RPBE run on (101)[010] symmetric tilt grain boundary in C11b MoSi2, pulled along its normal at 0 K with the lateral lattice held, 30-site bicrystal 3.2 Å across at its narrowest with boundaries 15 Å apart, 450 eV cutoff, strain counted from the clean bicrystal's length, tension positive finished: normal stress (at 15.75% strain) = 35.1 GPa